Computed values

Q: What does PBEsol ΔSCF on r2SCAN geometries give for interstitial O in rutile SnO2 (P42/mnm) (charge 0, atom: Sn with 7 O at 2.01 to 2.20 Å, 2.2 Å from the defect) (remark: such values missed their lab check, which had only other elements)?
A: The core-level Sn 3d binding-energy shift (relative to the perfect crystal) is 0.16 eV.